Computed values

* a-SiO<sub>2</sub> (4.1 OH/nm²), surface O atom (bonded to Si, and to V of the adsorbate; accepting an H bond from O; 0.6 Å below the adsorbate-free surface's top heavy atom; one of 2 alike) beside the adsorbed product of the step O-H* + O-VO(OiPr)2* → (O)2VO(OiPr)* + iPrOH (earlier: VO(OiPr)3 binds at O-H and loses OiPr as iPrOH), adsorbed at an areal density of 0.69/nm²: HSE06 ΔSCF on r²SCAN+rVV10 geometries (remark: its lab check passed, but had no case like this; one small patch, and a learned potential made the glass; the surface is metastable, as it has a lower form; the product may have lower forms) E<sub>B</sub>(O 1s) (adsorbate-free surface E<sub>vac</sub> = 0, calibrated to one experimental line) 537.69 eV, O 1s binding energy shift relative to the substrate peak -0.48 eV
* amorphous 2:1:3 indium-gallium-zinc oxide, Ga atom (bonded to 5 O; 3.15 Å from the defect) at an O vacancy with two H 3.6 and 3.9 Å away (charge +2; as one H on metal and a hydroxyl; the missing O was bonded to 1 In and 3 Zn; the metals nearest to the vacant site are Zn at 1.7 Å, Zn at 2.2 Å, Zn at 2.2 Å, In at 2.5 Å and Zn at 3.0 Å): r²SCAN (remark: such values missed their lab check; a learned potential made the glass) ⁷¹Ga quadrupolar coupling constant C_Q 7.6 MHz, EFG asymmetry parameter η 0.32
* gas-phase dissociation Zr(NH2)3(NMe2) → Zr(NH2)3 + NMe2: CCSD(T)//ωB97X-D3(BJ) (remark: not checked against measurements) bond strength (BDE, 0 K) 3.82 eV
* GaN, iron-for-gallium substitution neighboring a germanium-for-gallium substitution, spin state with total moment 5 μB for defect charge +1 and 4 μB for defect charge 0: DD-r²SCAN (remark: such values missed their lab check) energy released on relaxing charge state +1 from the equilibrium geometry of charge state 0 to its own 0.57 eV, Huang–Rhys factor in charge state +1, starting from the geometry of charge state 0 8.1, ħΩ (charge +1, +1/0 configuration coordinate) 65 meV, energy released on relaxing charge state 0 from the equilibrium geometry of charge state +1 to its own 0.55 eV, Huang–Rhys factor in charge state 0, starting from the geometry of charge state +1 8.2, ħΩ (charge 0, +1/0 configuration coordinate) 61 meV
* zircon (ZrSiO<sub>4</sub>), silicon vacancy defect neighboring hydrogen in an interstitial position, charge -3, atom: Zr with 8 O at 1.92 to 2.38 Å, 3.5 Å from the defect: PBEsol ΔSCF on r²SCAN geometries (remark: such values missed their lab check, which had only other elements) Zr 3d core-level shift relative to the perfect crystal -1.46 eV
* corundum (Al<sub>2</sub>O<sub>3</sub>), lanthanum-for-aluminum substitution neighboring a lanthanum-for-aluminum substitution, charge 0, atom: Al with 6 O at 1.83 to 2.12 Å, 4.7 Å from the defect: r²SCAN ΔSCF (remark: such values missed their lab check, which had only other elements) Al 2p core-level shift relative to the perfect crystal 0.27 eV, initial-state term of ΔE<sub>B</sub>(Al 2p) (defective minus perfect crystal) 0.28 eV, core-hole screening component of the aluminum 2p XPS chemical shift vs. the defect-free crystal -0.01 eV
* InGaZnO<sub>4</sub> quenched into the amorphous state at 270 K ps⁻¹, H that isn't a hydroxyl's at an O vacancy holding one H (charge 0; with one electron trapped on metals): HSE06 on r²SCAN geometries (remark: not checked against measurements; a learned potential made the glass; such forms are almost never the stable ones; some sites may ionize in a larger cell; some sites aren't minima in HSE06; some sites have a separate and much higher structure than the next lower charge's) ⟨a<sub>iso</sub>(¹H)⟩ over 21 sites 44 MHz, isotropic part of the hydrogen-1 hyperfine tensor (lowest of 21 sites) 3.0 MHz, isotropic ¹H HFCC (max. of 21 sites) 205 MHz, 1σ spread in A<sub>iso</sub>(¹H) across 21 sites 59 MHz, ¹H isotropic hfc, mean over 3 sites where it bonds to 1 In and 1 Ga 81 MHz, ¹H isotropic hfc, mean over 5 sites where it bonds to 1 In and 1 Zn 26 MHz
* deprotonation of [MoOF(OH)<sub>2</sub>(H<sub>2</sub>O)<sub>2</sub>] to [MoOF(OH)<sub>3</sub>(H<sub>2</sub>O)]⁻ and H⁺ in aqueous solution: PBE0-D3(BJ)/SMD//B3LYP-D4 with 12 explicit outer waters (remark: the same calculation in ωB97M-V/SMD missed its lab check; the method's mean absolute error on like measurements is 2.2 log units) pKa value at 25 °C 5.7
* amorphous SnO2, one H2 molecule, at one cell's bottleneck, in a ring of 4 Sn and 4 O atoms, centred 1.6 Å from the nearest atom of the undisturbed glass, closest contact H to O 1.79 Å: PBE0-D3(BJ) on r²SCAN+rVV10 geometries (remark: not checked against measurements; a learned potential made the glass; for the intact gas, which may also react with the glass) E<sub>a</sub> for permeation (highest transition state on the easiest route through the glass vs. the free gas) 2.93 eV, energy barrier for diffusion along the easiest path through the glass (highest point minus lowest-energy site) 3.11 eV
* ZnSnO<sub>3</sub> glass, reaction Zn-O + NH3 → Zn-NH2 + H-O of one molecule with one Zn-O bond, at one 1.96 Å bond picked for a low product, with the attacked Zn bonded to 4 O, and the leaving O to 3 Zn and 1 Sn at angles of 98°, 109° and 148° to the bond: PBE0-D3(BJ) on r²SCAN+rVV10 geometries (remark: the same calculation in r2SCAN+rVV10 missed its lab check on reaction energies; a learned potential made the glass; other bonds change too; the search is unsure in glasses with a metal; the attacked bond doesn't fully break; includes a lasting rearrangement of the glass) overall reaction energy from the free gas molecule and guest-free glass to the product (negative if downhill) 0.30 eV
* reactant complex (RC) of the protolysis MoCl<sub>5</sub>(g) + PH<sub>3</sub>(g) → Mo(PH<sub>2</sub>)Cl<sub>4</sub>(g) + HCl(g), doublet state: ωB97X-D3(BJ) Mo–Cl distance (bond broken in the reaction) 2.30 Å, Mayer bond order of the Mo–Cl bond broken in the reaction 1.07, H–P distance (bond broken in the reaction) 1.40 Å, Mayer bond order of the H–P bond broken in the reaction 0.95, Mo-P internuclear distance for the bond formed in going from reactants to products 2.53 Å, Mayer bond order (MBO) of the Mo–P bond created during the reaction 0.70
* zinc-blende InAs in F-43m, W on In's site, charge +1, 2 unpaired electrons, no free-carrier scattering: HSE06 (partly with r²SCAN force constants) + T-matrix and Boltzmann transport (remark: the same calculation in r2SCAN missed its lab check on dopants that give free carriers; the defect's scattering is probably a little low; leaves out scattering by the defect's spin or reorientation) concentration of defects at which the phonon thermal conductivity at 300 K falls by 10% 2.6e+19 cm⁻³, concentration of defects at which the phonon thermal conductivity at 300 K falls by 50% 3.8e+20 cm⁻³
* dimer-reconstructed Si<sub>0.5</sub>Ge<sub>0.5</sub>(100) bearing OH on Si and H on Ge in all dimers, in an alternating left-right pattern along the row, C atom (in C6H18HfN3; bonded to 3 H and N; one of 6 alike) of the adsorbed product of the step O-H* + Hf(NMe2)4 → O-Hf(NMe2)3* + HNMe2, adsorbed at an areal density of 0.82/nm²: HSE06 ΔSCF on r²SCAN+rVV10 geometries (remark: not checked against measurements; one random arrangement of the alloy; the product may have lower forms) C 1s binding-energy shift relative to gas-phase Hf(NMe2)4 (C bonded to 3 H and N), averaged over 8 atoms of this kind -0.58 eV
* 4H-SiC, beryllium-for-silicon substitution neighboring oxygen in an interstitial position, lowest-energy structure taken separately for each charge: HSE06 (remark: its two charges lie on unlike sites or axes; not checked against measurements) E(2-/1-) - E<sub>VBM</sub> 1.85 eV, rate of change with pressure of E<sub>T</sub> − E<sub>V</sub> for the (-1/-2) level -3 meV/GPa, pressure coefficient of the (-1/-2) transition level relative to the conduction band, as depth below the CBM 6 meV/GPa
* bare (010)-oriented β-Ga<sub>2</sub>O<sub>3</sub> surface, band of the skeletal bend at N bonded to two C and two Ga (mixed with the Ga-N stretch of N bonded to two C and two Ga; skeletal bend at Ga bonded to N and three O; one mode per cell) at the reacting site after the step SiMe3(NMe2) → SiMe3* + NMe2*, cell area 1.4 nm²: PBEsol (remark: such values missed their lab check in r2SCAN+rVV10; the product may have lower forms) harmonic vibrational frequency 503 cm^-1
* aqueous cleavage of the Si-H bond of Si-H on the dimer of a nine-atom cage cut from Si(100) and capped with H (a cluster model of silicon) by HF2⁻ with NH4⁺, microsolvated by 3 additional H2O, c(preassociated etchant) = 1 mol/L, associative path: B3LYP-D4/C-PCM (remark: this method missed its lab check) Gibbs energy change at 25 °C on going from the structure at the foot of the ωB97M-V barrier to the one at its top 135.0 kJ/mol
* zero-bias MIM junction of FE ZrO<sub>2</sub>(001) (Pca2_1) with Mo(110) on both sides, 8 cation planes thick, bcc Mo strained to fit the film, abrupt single-domain model, polarization counted from cubic fluorite, with 1 O added for each outermost cation at its top interface, polarized away from the top interface, at the interface that the polarization points away from: r²SCAN+rVV10 (remark: not checked against measurements) distance between the film's outermost cation plane and the first electrode plane 3.10 Å, vertical buckling in the electrode's terminating layer at the interface 0.34 Å, Bader charge summed over the near half of the electrode, per interface area 9.48 e/nm², Bader atomic charge averaged over the film's outermost O atoms -1.16 e, maximum O–cation rumpling at the film's termination (positive for O outward) 1.90 Å
* Si-doped GaP (F-43m, 7.7×10²⁰ cm⁻³, 3.12% of Ga sites substituted), neutral dopants in a periodic supercell, undoped r2SCAN lattice parameters, without SOC: r²SCAN (remark: not checked against measurements) energy of the L valley above the CBM (undoped) 0.184 eV, doping-induced shift of the L valley relative to the conduction band edge 0.043 eV, Γ-valley offset from the conduction band edge in the undoped material 0.486 eV, shift of the Γ-point conduction band valley relative to E<sub>C</sub> after doping 0.062 eV
* sinoite (Si<sub>2</sub>N<sub>2</sub>O), nitrogen antisite on the oxygen site neighboring a nitrogen antisite on the oxygen site, charge +1, spin 1/2, about Cs symmetry, nucleus: Si with 4 N at 1.69 to 1.84 Å, 2.7 Å from the atom with the most spin, mean of 2 alike: HSE06 (remark: the isotropic part lacks core polarization) smallest-magnitude principal value of the ²⁹Si hyperfine tensor 11.0 MHz, median-magnitude eigenvalue of A(²⁹Si) 12.8 MHz, largest-magnitude principal value of the ²⁹Si hyperfine tensor 14.3 MHz
* Pt in Fm-3m, iodine in an interstitial position, I dissolved from I2 gas into its most stable position, adjacent to 9 Pt, with off-site displacement of host Pt: r²SCAN (remark: not checked against measurements; run without spin, though r2SCAN would give the crystal moments; the small cell strains the interstitial, raising its energy) dissolution energy neglecting zero-point vibrations 7.44 eV, solution energy E<sub>sol</sub> including zero-point energy 7.47 eV
* a-In-Ga-O (cation ratio In:Ga = 3:1), O atom (bonded to 3 In and 1 Ga at 1.95 to 2.45 Å), sample 7, generated by quenching, no defect introduced: LAK on r²SCAN geometries (remark: such values missed their lab check; a learned potential made the glass) NQCC C_Q for ¹⁷O -1.80 MHz
* gas-phase ligand exchange Al(CH3CH(CH3)O)(CH3)2 + In(CH3)3 → Al(CH3)3 + In(CH3CH(CH3)O)(CH3)2: collision-limit rate theory on ωB97M-V//ωB97X-D3(BJ) (remark: not checked against measurements; no saddle was found, and the real rate may be far lower) log10 of the upper-bound bimolecular rate constant in cm³/(molecule·s) at 100 °C (high-pressure limit) -21.1, log10 of the upper-bound bimolecular rate constant in cm³/(molecule·s) at 200 °C (high-pressure limit) -18.8, log10 of the upper-bound bimolecular rate constant in cm³/(molecule·s) at 300 °C (high-pressure limit) -17.3, log10 of the upper-bound bimolecular rate constant in cm³/(molecule·s) at 400 °C (high-pressure limit) -16.2
* Hf in P6<sub>3</sub>/mmc, boron hopping between interstitial positions, B in 6-fold Hf coordination at the rate-determining saddle point for three-dimensional diffusion: r²SCAN minimum B-Hf distance 2.17 Å, distance from B to the nearest ideal Hf lattice site 1.64 Å, jump length λ of the boron atom 1.73 Å
* the aqueous cleavage of the Si-N bond of Si(OPO(OH)2)(OH)2-NHSiH3 (a cluster model of nitride in phosphoric acid) by two HF, 3 further explicit waters, etchant at 1 mol/L, its parts already together, associative path: PBE0-D3(BJ)/SMD//B3LYP-D4 (remark: this method missed its lab check) Gibbs free energy of the reactant complex relative to the separated reactants at 25 °C -16.0 kJ/mol, free energy of the Si–F bond-forming transition state TS1 relative to the isolated reactants at 25 °C 25.6 kJ/mol, Gibbs free energy of the first intermediate (adduct) relative to the separated reactants at 25 °C -4.7 kJ/mol, ΔG of TS2 vs. separated reactants (H transfer, 25 °C) -0.2 kJ/mol, ΔG(separated reactants → adduct Int2) at 25 °C -45.7 kJ/mol, Gibbs free energy change from the isolated reactants to transition state 3 (silicon–nitrogen bond scission) at 25 °C -22.7 kJ/mol